Crystal	Space group	Case	Theory	Remark	Result
tungsten	Im3̄m	ordered alloy formed by replacing 1 out of every 16 W atoms with Pd, neutral W₁₅Pd supercell, space group Pm-3m, uniaxial tension along [100], transverse stresses relaxed	RPBE	not checked against measurements; earlier instabilities weren't tested	ideal strength in tension (first peak of the true stress vs. strain curve) 20.4 GPa; nominal tensile strain at the stress maximum 15 %; Δσ_ideal/σ_ideal(pure host) -25.5 %
copper	Fm3̄m	ordered alloy formed by replacing 1 out of every 16 Cu atoms with Bi, neutral Cu₁₅Bi cell of space group Im-3m, uniaxial tension along [110], other stress components relaxed	RPBE	not checked against measurements; earlier instabilities weren't tested	ideal strength in tension (first peak of the true stress vs. strain curve) 2.93 GPa; nominal tensile strain at the stress maximum 7.5 %; Δσ_ideal/σ_ideal(pure host) -33.9 %
orthorhombic nickel trialuminide	Pnma	cementite-type, c < a < b, relaxed uniaxial tension along [100]	RPBE	the same calculation in r2SCAN missed its lab check	ideal strength in tension (first peak of the true stress vs. strain curve) 10.6 GPa
monoclinic zirconia	P2₁/c	tensile loading ∥ [001], lateral and shear stresses relaxed, baddeleyite structure, a < b < c, monoclinic angle β = 99°	HSE06 on r2SCAN geometries	the same calculation in r2SCAN missed its lab check; the functionals may not fail in the same way	ideal strength in tension, estimated at the strain where the r2SCAN stress peaks 15.6 GPa
indium phosphide	F4̄3m	ordered alloy formed by replacing 1 out of every 8 In atoms with Sn, cell formula In₇SnP₈, SG F4̄3m, charge 0, tensile axis [111], other σ_ij = 0	HSE06 on r2SCAN geometries	not checked against measurements; earlier instabilities weren't tested	ideal strength in tension, estimated at the strain where the r2SCAN stress peaks 11.3 GPa
PtAl2	Fm-3m	fluorite-type structure, under a constant hydrostatic pressure of 4 GPa, in tension along [100], other stresses relaxed, stress and strain counted from the hydrostatic state	PBEsol	not checked against measurements; in r2SCAN an instability sets in before the peak	ideal strength in tension (first peak of the true stress vs. strain curve) 42.3 GPa; nominal tensile strain at the stress maximum 55 %